Relaxed structures from a DFT study of atomic H adsorbed on Ru(10-15) precovered with 8.9 CO per nm²

They can include metastable forms and reference structures, such as a clean host or a free molecule. Learned potentials proposed many of the starting structures, and made any amorphous part.

A slab (C12HO12Ru80), relaxed in rev-vdW-DF2 with the first 40 atoms held:
105
Lattice="12.5651 0 0 -1.1695 10.7792 0 0 0 22.5" pbc="T T F"
Ru 6.883 0.747 6
Ru 6.591 3.442 6
Ru 6.299 6.136 6
Ru 6.006 8.831 6
Ru 0.308 0.034 6.134
Ru 0.016 2.728 6.134
Ru -0.276 5.423 6.134
Ru -0.569 8.118 6.134
Ru 4.544 1.856 6.804
Ru 4.252 4.551 6.804
Ru 3.96 7.246 6.804
Ru 3.667 9.941 6.804
Ru 10.535 1.143 6.937
Ru 10.242 3.838 6.937
Ru 9.95 6.533 6.937
Ru 9.657 9.227 6.937
Ru 2.498 0.271 7.607
Ru 2.205 2.966 7.607
Ru 1.913 5.661 7.607
Ru 1.621 8.355 7.607
Ru 8.196 2.252 7.741
Ru 7.903 4.947 7.741
Ru 7.611 7.642 7.741
Ru 7.318 10.337 7.741
Ru 0.159 1.381 8.411
Ru -0.134 4.075 8.411
Ru -0.426 6.77 8.411
Ru -0.718 9.465 8.411
Ru 6.149 0.667 8.544
Ru 5.857 3.362 8.544
Ru 5.564 6.057 8.544
Ru 5.272 8.752 8.544
Ru 10.385 2.49 9.214
Ru 10.092 5.185 9.214
Ru 9.8 7.88 9.214
Ru 9.508 10.574 9.214
Ru 3.81 1.777 9.348
Ru 3.518 4.471 9.348
Ru 3.225 7.166 9.348
Ru 2.933 9.861 9.348
Ru 8.341 0.907 9.994
Ru 8.041 3.599 10.003
Ru 7.756 6.294 9.994
Ru 7.454 8.988 10.016
Ru 1.752 0.194 10.117
Ru 1.473 2.881 10.123
Ru 1.169 5.583 10.117
Ru 0.885 8.269 10.122
Ru 5.994 2.026 10.767
Ru 5.706 4.697 10.768
Ru 5.407 7.409 10.761
Ru 5.117 10.092 10.762
Ru 11.977 1.293 10.931
Ru 11.658 3.99 10.897
Ru 11.391 6.695 10.93
Ru 11.079 9.381 10.907
Ru 3.909 0.436 11.572
Ru 3.629 3.118 11.637
Ru 3.324 5.816 11.573
Ru 3.044 8.505 11.631
Ru 9.63 2.41 11.698
Ru 9.337 5.1 11.698
Ru 9.07 7.773 11.715
Ru 8.77 10.52 11.715
Ru 1.62 1.525 12.327
Ru 1.037 6.919 12.326
Ru 1.276 4.223 12.437
Ru 0.715 9.612 12.44
Ru 7.598 0.835 12.538
Ru 7.301 3.526 12.463
Ru 7.015 6.205 12.539
Ru 6.669 8.91 12.5
H 8.458 9.097 12.901
Ru 11.827 2.634 13.189
Ru 11.532 5.349 13.19
Ru 11.279 8.024 13.214
Ru 10.985 10.749 13.216
Ru 5.25 1.965 13.329
Ru 4.983 4.605 13.321
Ru 4.661 7.353 13.318
Ru 4.395 9.996 13.309
C 8.222 0.904 14.342
C 1.572 4.13 14.324
C 7.643 6.284 14.342
C 1.056 9.482 14.316
C 10.661 3.886 14.393
C 10.303 9.285 14.558
C 5.048 0.581 14.806
C 11.862 1.297 14.776
C 5.662 3.336 14.811
C 4.454 5.957 14.802
C 11.313 6.655 14.778
C 5.109 8.728 14.791
O 9.902 3.802 15.28
O 8.567 0.93 15.44
O 7.99 6.338 15.438
O 1.253 9.389 15.45
O 1.751 4.063 15.462
O 9.645 9.221 15.521
O 4.718 0.5 15.927
O 11.821 1.324 15.944
O 6.057 3.39 15.914
O 4.11 5.904 15.92
O 11.301 6.637 15.947
O 5.515 8.781 15.891

A slab (C12HO12Ru80), relaxed in rev-vdW-DF2 with the first 40 atoms held:
105
Lattice="12.5651 0 0 -1.1695 10.7792 0 0 0 22.5" pbc="T T F"
Ru 6.883 0.747 6
Ru 6.591 3.442 6
Ru 6.299 6.136 6
Ru 6.006 8.831 6
Ru 0.308 0.034 6.134
Ru 0.016 2.728 6.134
Ru -0.276 5.423 6.134
Ru -0.569 8.118 6.134
Ru 4.544 1.856 6.804
Ru 4.252 4.551 6.804
Ru 3.96 7.246 6.804
Ru 3.667 9.941 6.804
Ru 10.535 1.143 6.937
Ru 10.242 3.838 6.937
Ru 9.95 6.533 6.937
Ru 9.657 9.227 6.937
Ru 2.498 0.271 7.607
Ru 2.205 2.966 7.607
Ru 1.913 5.661 7.607
Ru 1.621 8.355 7.607
Ru 8.196 2.252 7.741
Ru 7.903 4.947 7.741
Ru 7.611 7.642 7.741
Ru 7.318 10.337 7.741
Ru 0.159 1.381 8.411
Ru -0.134 4.075 8.411
Ru -0.426 6.77 8.411
Ru -0.718 9.465 8.411
Ru 6.149 0.667 8.544
Ru 5.857 3.362 8.544
Ru 5.564 6.057 8.544
Ru 5.272 8.752 8.544
Ru 10.385 2.49 9.214
Ru 10.092 5.185 9.214
Ru 9.8 7.88 9.214
Ru 9.508 10.574 9.214
Ru 3.81 1.777 9.348
Ru 3.518 4.471 9.348
Ru 3.225 7.166 9.348
Ru 2.933 9.861 9.348
Ru 8.335 0.905 9.991
Ru 8.048 3.6 10.011
Ru 7.764 6.295 9.996
Ru 7.463 8.989 10.01
Ru 1.753 0.195 10.13
Ru 1.469 2.878 10.135
Ru 1.17 5.586 10.113
Ru 0.887 8.268 10.117
Ru 5.99 2.023 10.766
Ru 5.706 4.702 10.769
Ru 5.414 7.413 10.765
Ru 5.119 10.089 10.765
Ru 11.997 1.302 10.898
Ru 11.67 3.983 10.909
Ru 11.39 6.689 10.949
Ru 11.083 9.385 10.907
Ru 3.916 0.43 11.57
Ru 3.631 3.123 11.635
Ru 3.339 5.823 11.569
Ru 3.056 8.505 11.635
Ru 9.616 2.413 11.696
Ru 9.342 5.095 11.708
Ru 9.051 7.805 11.706
Ru 8.737 10.484 11.695
Ru 0.989 6.915 12.325
Ru 1.627 1.533 12.379
Ru 1.304 4.258 12.431
Ru 0.725 9.588 12.429
Ru 7.594 0.825 12.545
Ru 7.3 3.526 12.465
Ru 7.034 6.216 12.544
Ru 6.716 8.914 12.464
H 10.72 1.17 13.154
Ru 11.819 2.674 13.223
Ru 11.573 5.392 13.165
Ru 11.293 7.993 13.168
Ru 10.941 10.688 13.215
Ru 5.251 1.968 13.321
Ru 4.995 4.608 13.322
Ru 4.686 7.356 13.323
Ru 4.403 9.994 13.316
C 1.629 4.383 14.31
C 7.679 6.297 14.337
C 1.121 9.393 14.29
C 8.2 0.893 14.351
C 0.45 1.386 14.377
C 10.907 3.466 14.713
C 11.179 6.654 14.74
C 10.229 9.698 14.698
C 5.056 0.575 14.803
C 5.729 3.345 14.786
C 4.578 5.973 14.827
C 5.139 8.739 14.788
O 8.558 0.931 15.445
O 1.081 1.444 15.378
O 1.797 4.458 15.448
O 8.023 6.339 15.436
O 1.336 9.256 15.416
O 10.299 3.655 15.681
O 9.67 9.391 15.668
O 4.719 0.513 15.922
O 6.172 3.386 15.872
O 11.094 6.652 15.906
O 5.573 8.801 15.877
O 4.321 5.928 15.968

A slab (C12HO12Ru80), relaxed in rev-vdW-DF2 with the first 40 atoms held:
105
Lattice="12.5651 0 0 -1.1695 10.7792 0 0 0 22.5" pbc="T T F"
Ru 6.883 0.747 6
Ru 6.591 3.442 6
Ru 6.299 6.136 6
Ru 6.006 8.831 6
Ru 0.308 0.034 6.134
Ru 0.016 2.728 6.134
Ru -0.276 5.423 6.134
Ru -0.569 8.118 6.134
Ru 4.544 1.856 6.804
Ru 4.252 4.551 6.804
Ru 3.96 7.246 6.804
Ru 3.667 9.941 6.804
Ru 10.535 1.143 6.937
Ru 10.242 3.838 6.937
Ru 9.95 6.533 6.937
Ru 9.657 9.227 6.937
Ru 2.498 0.271 7.607
Ru 2.205 2.966 7.607
Ru 1.913 5.661 7.607
Ru 1.621 8.355 7.607
Ru 8.196 2.252 7.741
Ru 7.903 4.947 7.741
Ru 7.611 7.642 7.741
Ru 7.318 10.337 7.741
Ru 0.159 1.381 8.411
Ru -0.134 4.075 8.411
Ru -0.426 6.77 8.411
Ru -0.718 9.465 8.411
Ru 6.149 0.667 8.544
Ru 5.857 3.362 8.544
Ru 5.564 6.057 8.544
Ru 5.272 8.752 8.544
Ru 10.385 2.49 9.214
Ru 10.092 5.185 9.214
Ru 9.8 7.88 9.214
Ru 9.508 10.574 9.214
Ru 3.81 1.777 9.348
Ru 3.518 4.471 9.348
Ru 3.225 7.166 9.348
Ru 2.933 9.861 9.348
Ru 8.345 0.906 9.994
Ru 8.044 3.599 10.001
Ru 7.757 6.296 9.993
Ru 7.459 8.988 10
Ru 1.752 0.195 10.122
Ru 1.469 2.882 10.128
Ru 1.171 5.578 10.114
Ru 0.888 8.277 10.118
Ru 5.998 2.018 10.767
Ru 5.711 4.688 10.764
Ru 5.41 7.423 10.767
Ru 5.125 10.096 10.767
Ru 11.978 1.302 10.926
Ru 11.656 4.001 10.898
Ru 11.385 6.687 10.919
Ru 11.075 9.371 10.895
Ru 3.915 0.43 11.57
Ru 3.64 3.112 11.634
Ru 3.344 5.82 11.58
Ru 3.065 8.518 11.641
Ru 9.638 2.407 11.697
Ru 9.346 5.098 11.697
Ru 9.052 7.803 11.697
Ru 8.758 10.495 11.696
Ru 1.622 1.537 12.326
Ru 1.278 4.205 12.439
Ru 1.051 6.929 12.41
Ru 0.681 9.64 12.435
Ru 7.618 0.83 12.546
Ru 7.299 3.524 12.454
Ru 7.023 6.212 12.548
Ru 6.72 8.908 12.455
Ru 11.831 2.631 13.189
Ru 11.516 5.341 13.209
Ru 11.222 8.026 13.204
Ru 10.931 10.752 13.191
Ru 5.262 1.967 13.336
Ru 5.001 4.619 13.267
Ru 4.719 7.345 13.276
Ru 4.415 9.989 13.327
C 1.645 7.018 14.223
C 1.706 3.928 14.279
C 0.841 9.974 14.312
C 8.226 0.903 14.353
C 10.639 3.902 14.388
H 4.766 5.969 14.429
C 7.6 6.258 14.365
C 10.025 9.252 14.364
C 5.107 0.565 14.823
C 11.793 1.263 14.761
C 5.582 3.342 14.811
C 11.086 6.664 14.757
C 5.095 8.73 14.789
O 9.246 9.196 15.238
O 9.872 3.776 15.265
O 1.96 7.066 15.332
O 1.974 3.775 15.393
O 0.964 10.143 15.449
O 8.553 0.942 15.456
O 7.91 6.282 15.472
O 11.732 1.277 15.928
O 5.876 3.465 15.94
O 10.956 6.648 15.919
O 5.465 8.694 15.902
O 4.817 0.509 15.957

A slab (C12HO12Ru80), relaxed in rev-vdW-DF2 with the first 40 atoms held:
105
Lattice="12.5651 0 0 -1.1695 10.7792 0 0 0 22.5" pbc="T T F"
Ru 6.883 0.747 6
Ru 6.591 3.442 6
Ru 6.299 6.136 6
Ru 6.006 8.831 6
Ru 0.308 0.034 6.134
Ru 0.016 2.728 6.134
Ru -0.276 5.423 6.134
Ru -0.569 8.118 6.134
Ru 4.544 1.856 6.804
Ru 4.252 4.551 6.804
Ru 3.96 7.246 6.804
Ru 3.667 9.941 6.804
Ru 10.535 1.143 6.937
Ru 10.242 3.838 6.937
Ru 9.95 6.533 6.937
Ru 9.657 9.227 6.937
Ru 2.498 0.271 7.607
Ru 2.205 2.966 7.607
Ru 1.913 5.661 7.607
Ru 1.621 8.355 7.607
Ru 8.196 2.252 7.741
Ru 7.903 4.947 7.741
Ru 7.611 7.642 7.741
Ru 7.318 10.337 7.741
Ru 0.159 1.381 8.411
Ru -0.134 4.075 8.411
Ru -0.426 6.77 8.411
Ru -0.718 9.465 8.411
Ru 6.149 0.667 8.544
Ru 5.857 3.362 8.544
Ru 5.564 6.057 8.544
Ru 5.272 8.752 8.544
Ru 10.385 2.49 9.214
Ru 10.092 5.185 9.214
Ru 9.8 7.88 9.214
Ru 9.508 10.574 9.214
Ru 3.81 1.777 9.348
Ru 3.518 4.471 9.348
Ru 3.225 7.166 9.348
Ru 2.933 9.861 9.348
Ru 8.336 0.905 9.991
Ru 8.048 3.6 10.011
Ru 7.765 6.295 9.996
Ru 7.464 8.989 10.01
Ru 1.753 0.195 10.13
Ru 1.47 2.878 10.135
Ru 1.171 5.586 10.113
Ru 0.887 8.268 10.117
Ru 5.99 2.023 10.766
Ru 5.706 4.702 10.769
Ru 5.415 7.413 10.765
Ru 5.119 10.089 10.765
Ru 11.997 1.302 10.899
Ru 11.67 3.983 10.91
Ru 11.39 6.689 10.949
Ru 11.083 9.385 10.907
Ru 3.917 0.43 11.57
Ru 3.631 3.123 11.635
Ru 3.34 5.823 11.569
Ru 3.057 8.505 11.635
Ru 9.616 2.413 11.696
Ru 9.343 5.095 11.708
Ru 9.052 7.805 11.706
Ru 8.738 10.484 11.695
Ru 0.989 6.914 12.325
Ru 1.628 1.533 12.378
Ru 1.304 4.258 12.43
Ru 0.726 9.587 12.428
Ru 7.594 0.825 12.545
Ru 7.3 3.526 12.465
Ru 7.035 6.216 12.543
Ru 6.717 8.914 12.464
H 10.723 1.17 13.156
Ru 11.82 2.674 13.224
Ru 11.575 5.391 13.164
Ru 11.293 7.992 13.169
Ru 10.943 10.688 13.215
Ru 5.251 1.968 13.322
Ru 4.995 4.608 13.322
Ru 4.687 7.356 13.323
Ru 4.405 9.994 13.316
C 8.205 0.896 14.349
C 1.631 4.381 14.309
C 7.682 6.294 14.336
C 1.128 9.389 14.288
C 0.456 1.383 14.374
C 10.917 3.462 14.72
C 11.18 6.662 14.74
C 10.239 9.697 14.703
C 5.062 0.576 14.805
C 5.728 3.345 14.787
C 4.578 5.974 14.826
C 5.147 8.738 14.785
O 8.566 0.936 15.443
O 1.09 1.442 15.374
O 1.799 4.455 15.448
O 8.027 6.334 15.434
O 1.346 9.249 15.412
O 10.315 3.653 15.692
O 9.685 9.395 15.677
O 4.731 0.511 15.925
O 6.172 3.388 15.873
O 11.096 6.648 15.906
O 5.587 8.801 15.872
O 4.319 5.929 15.968

A slab (C12HO12Ru80), relaxed in rev-vdW-DF2 with the first 40 atoms held:
105
Lattice="12.5651 0 0 -1.1695 10.7792 0 0 0 22.5" pbc="T T F"
Ru 6.883 0.747 6
Ru 6.591 3.442 6
Ru 6.299 6.136 6
Ru 6.006 8.831 6
Ru 0.308 0.034 6.134
Ru 0.016 2.728 6.134
Ru -0.276 5.423 6.134
Ru -0.569 8.118 6.134
Ru 4.544 1.856 6.804
Ru 4.252 4.551 6.804
Ru 3.96 7.246 6.804
Ru 3.667 9.941 6.804
Ru 10.535 1.143 6.937
Ru 10.242 3.838 6.937
Ru 9.95 6.533 6.937
Ru 9.657 9.227 6.937
Ru 2.498 0.271 7.607
Ru 2.205 2.966 7.607
Ru 1.913 5.661 7.607
Ru 1.621 8.355 7.607
Ru 8.196 2.252 7.741
Ru 7.903 4.947 7.741
Ru 7.611 7.642 7.741
Ru 7.318 10.337 7.741
Ru 0.159 1.381 8.411
Ru -0.134 4.075 8.411
Ru -0.426 6.77 8.411
Ru -0.718 9.465 8.411
Ru 6.149 0.667 8.544
Ru 5.857 3.362 8.544
Ru 5.564 6.057 8.544
Ru 5.272 8.752 8.544
Ru 10.385 2.49 9.214
Ru 10.092 5.185 9.214
Ru 9.8 7.88 9.214
Ru 9.508 10.574 9.214
Ru 3.81 1.777 9.348
Ru 3.518 4.471 9.348
Ru 3.225 7.166 9.348
Ru 2.933 9.861 9.348
Ru 8.333 0.903 10.001
Ru 8.053 3.599 9.992
Ru 7.752 6.295 10.006
Ru 7.468 8.992 9.993
Ru 1.762 0.194 10.117
Ru 1.46 2.887 10.112
Ru 0.877 8.273 10.107
Ru 1.18 5.582 10.15
Ru 5.999 2.006 10.768
Ru 5.706 4.716 10.768
Ru 5.418 7.397 10.767
Ru 5.119 10.105 10.771
Ru 11.957 1.29 10.889
Ru 11.686 3.988 10.936
Ru 11.38 6.691 10.919
Ru 11.091 9.391 10.923
Ru 3.929 0.426 11.642
Ru 3.62 3.122 11.572
Ru 3.339 5.813 11.624
Ru 3.042 8.51 11.57
Ru 9.636 2.405 11.687
Ru 9.332 5.101 11.705
Ru 9.05 7.795 11.7
Ru 8.757 10.496 11.691
Ru 1.556 1.557 12.425
Ru 1.352 4.245 12.351
Ru 0.994 6.92 12.358
Ru 0.753 9.6 12.42
Ru 7.593 0.825 12.465
Ru 7.327 3.524 12.537
Ru 7.012 6.213 12.464
Ru 6.746 8.908 12.538
Ru 11.792 2.661 13.204
Ru 11.572 5.362 13.195
Ru 11.252 8.023 13.18
Ru 10.918 10.71 13.21
Ru 5.287 1.905 13.317
Ru 4.966 4.655 13.312
Ru 4.69 7.295 13.311
Ru 4.415 10.047 13.325
H 0.844 5.573 13.636
C 1.77 1.781 14.312
C 7.943 3.591 14.344
C 7.352 8.966 14.347
C 1.201 9.498 14.274
C 10.882 1.178 14.356
C 10.362 6.556 14.38
C 10.754 9.422 14.749
C 6.04 0.663 14.784
C 4.843 3.262 14.811
C 11.476 3.868 14.773
C 5.478 6.039 14.758
C 4.36 8.635 14.832
O 10.098 1.102 15.225
O 9.583 6.479 15.251
O 8.269 3.628 15.447
O 1.401 9.457 15.409
O 1.915 1.89 15.453
O 7.659 8.994 15.456
O 5.947 6.084 15.833
O 6.481 0.714 15.871
O 4.558 3.227 15.947
O 11.38 3.966 15.932
O 10.619 9.308 15.903
O 4.15 8.605 15.983

A slab (C12O12Ru80), relaxed in rev-vdW-DF2 with the first 40 atoms held:
104
Lattice="12.5651 0 0 -1.1695 10.7792 0 0 0 22.5" pbc="T T F"
Ru 6.883 0.747 6
Ru 6.591 3.442 6
Ru 6.299 6.136 6
Ru 6.006 8.831 6
Ru 0.308 0.034 6.134
Ru 0.016 2.728 6.134
Ru -0.276 5.423 6.134
Ru -0.569 8.118 6.134
Ru 4.544 1.856 6.804
Ru 4.252 4.551 6.804
Ru 3.96 7.246 6.804
Ru 3.667 9.941 6.804
Ru 10.535 1.143 6.937
Ru 10.242 3.838 6.937
Ru 9.95 6.533 6.937
Ru 9.657 9.227 6.937
Ru 2.498 0.271 7.607
Ru 2.205 2.966 7.607
Ru 1.913 5.661 7.607
Ru 1.621 8.355 7.607
Ru 8.196 2.252 7.741
Ru 7.903 4.947 7.741
Ru 7.611 7.642 7.741
Ru 7.318 10.337 7.741
Ru 0.159 1.381 8.411
Ru -0.134 4.075 8.411
Ru -0.426 6.77 8.411
Ru -0.718 9.465 8.411
Ru 6.149 0.667 8.544
Ru 5.857 3.362 8.544
Ru 5.564 6.057 8.544
Ru 5.272 8.752 8.544
Ru 10.385 2.49 9.214
Ru 10.092 5.185 9.214
Ru 9.8 7.88 9.214
Ru 9.508 10.574 9.214
Ru 3.81 1.777 9.348
Ru 3.518 4.471 9.348
Ru 3.225 7.166 9.348
Ru 2.933 9.861 9.348
Ru 8.343 0.906 9.996
Ru 8.043 3.599 10.004
Ru 7.758 6.296 9.996
Ru 7.458 8.989 10.004
Ru 1.753 0.194 10.118
Ru 1.47 2.879 10.123
Ru 1.168 5.584 10.118
Ru 0.885 8.269 10.122
Ru 5.996 2.023 10.766
Ru 5.709 4.7 10.767
Ru 5.411 7.412 10.766
Ru 5.124 10.09 10.767
Ru 11.98 1.3 10.928
Ru 11.659 3.99 10.9
Ru 11.395 6.689 10.928
Ru 11.074 9.38 10.899
Ru 3.912 0.431 11.573
Ru 3.63 3.118 11.637
Ru 3.328 5.821 11.573
Ru 3.045 8.507 11.637
Ru 9.633 2.41 11.7
Ru 9.34 5.1 11.7
Ru 9.049 7.8 11.7
Ru 8.756 10.49 11.7
Ru 1.625 1.53 12.327
Ru 1.038 6.919 12.327
Ru 1.28 4.223 12.442
Ru 0.696 9.612 12.442
Ru 7.61 0.826 12.545
Ru 7.305 3.526 12.462
Ru 7.026 6.216 12.545
Ru 6.72 8.915 12.462
Ru 11.833 2.632 13.193
Ru 11.537 5.356 13.194
Ru 11.249 8.02 13.193
Ru 10.951 10.744 13.195
Ru 5.255 1.966 13.322
Ru 4.99 4.604 13.314
Ru 4.671 7.356 13.322
Ru 4.405 9.993 13.314
C 1.578 4.13 14.328
C 0.993 9.52 14.328
C 8.224 0.898 14.351
C 10.665 3.873 14.393
C 7.637 6.285 14.351
C 10.076 9.275 14.391
C 5.053 0.573 14.798
C 11.821 1.273 14.767
C 5.693 3.339 14.798
C 4.467 5.963 14.798
C 11.223 6.666 14.765
C 5.11 8.729 14.797
O 9.904 3.799 15.279
O 9.315 9.19 15.276
O 8.558 0.936 15.451
O 1.759 4.063 15.466
O 7.969 6.321 15.453
O 1.174 9.454 15.466
O 4.71 0.506 15.916
O 11.76 1.277 15.934
O 6.105 3.392 15.894
O 4.124 5.896 15.916
O 11.155 6.664 15.932
O 5.523 8.782 15.893
